Al12 Cr1 Mo1 Ti2 in P4/mmm; MACE-MPA-0 (machine-learned potential); cell volume per atom 15.0 Å³ per atom
Se1 Te1 Zr1, isolated sheet, -2% equibiaxial in-plane strain; LDA; density of electronic states g(E) within roughly 0.2 eV on either side of the Fermi level 0.308 states/eV per atom; E_strain 6.364 meV per atom; average in-plane stress σ2D (+ tensile, − compressive) -1.272 N/m
cubic tantalum carbide, uniaxial strain ∥ [001]: -1.5%; PBEsol; lowest Γ-point phonon frequency excluding acoustic modes (imaginary reported as negative) 553.2 cm^-1
ordered Mg₀.₂₅Hg₀.₂₅Zn₀.₅S in P3m1; PBEsol; electron effective mass 0.14 m0
PtP2 in Pa-3, on the lattice of PtAs2; MACE-MPA-0 (machine-learned potential); polycrystalline P-wave velocity 4.838 km/s; polycrystalline shear wave velocity 3.282 km/s; θD from elastic constants 403.8 K
Ga1 Mn3 in Pm3̄n, uniaxial strain ∥ [111]: +0.5%; r2SCAN (remark: doubtful); E_strain 0.134 meV per atom; uniaxial stress (+ tensile, − compressive) 0.691 GPa
TlSe-type InTlTe2 in I4/mcm; PBE0; calculated bandgap 1.23 eV [lab value: band gap 0.86 eV (indirect)]
Al1 As5 Bi1 Ga5 in P3m1; optB88-vdW; cell volume per atom 25.6 Å³ per atom